Computed values

We ran r2SCAN+rVV10 on rock salt Ga0.75Sc0.25N with Al on 33.3% of the cation sites (stress-free, one quasi-random Ga20Al16Sc12N48 cell) and found that its average QTAIM atomic charge of Al is 2.52 e, its average QTAIM atomic charge of Sc is 1.91 e, its average QTAIM atomic charge of Ga is 1.73 e and its average QTAIM atomic charge of N is -2.04 e.

When the gas-phase dissociative electron attachment e⁻ + GaH3(OMe2) → GaH2(OMe2)⁻ (as loosely held pieces) + H is calculated with PBE0-D3(BJ)//ωB97X-D3(BJ) (remark: not checked against measurements), the thermodynamic threshold (T = 0 K) is 2.52 eV.

When purple plague (AuAl2) [Fm-3m] is calculated with r2SCAN+SOC + Boltzmann transport (remark: the same calculation in r2SCAN missed its lab check), the phonon-limited electron mean free path at 295 K, calculated as ρλ divided by the phonon-limited resistivity is 16.4 nm and the electronic mean free path at 295 K, weighted by contribution to the current is 17.6 nm.

We ran HSE06 (partly with r2SCAN force constants) + T-matrix and Boltzmann transport on Si on the P site in zinc blende gallium monophosphide [F4̄3m, #216] (charge -1, no free-carrier scattering) (remark: the same calculation in r2SCAN missed its lab check on dopants that give free carriers; the defect's scattering is probably a little low) and found that its κ_lat(300 K) at a defect concentration of 1×10¹⁷ cm⁻³ is 114 W m⁻¹ K⁻¹, its k_L (300 K, defect conc. 1e18 cm⁻³) is 114 W m⁻¹ K⁻¹, its phonon contribution to the thermal conductivity at 300 K with 1 × 10¹⁹ defects per cm³ is 112 W m⁻¹ K⁻¹, its phonon thermal conductivity at 300 K and a defect density of 1 × 10²⁰ cm⁻³ is 97.2 W m⁻¹ K⁻¹ and its κ_lat(300 K) at a defect concentration of 1×10²¹ cm⁻³ is 57.2 W m⁻¹ K⁻¹.